DFT results

According to HSE, Cd2 Mg2 Se1 Te3 [Pm, #6] has a computed E_gap of 2.18 eV.